compound	symmetry	case	functional	remark	calculated band gap [eV]
Ga4P3Sb	Cm	-	GLLB-SC	-	0.73
U2Co3Ge	P63/mmc	-	PBEsol	-	0.00
KAt	Fm-3m	(001) surface, 14.4 Å film	r²SCAN	-	3.78
ZrTe (zirconium telluride)	P4/nmm, #129	sheet, 2-layer-thick film	r2SCAN+rVV10	-	0.00
K3Na3As2PH3	R3	-	HSE06	-	1.54
CdAlBiTe (cadmium aluminum bismuth telluride)	R3m, #160	-	HSE06	-	0.54
HfZrBi	I4mm	(110) surface, 10.6 Å film	HISS	-	0.00
TiSnPtS6	R3	sheet, 1 layer	HSE06+D3	doubtful	1.76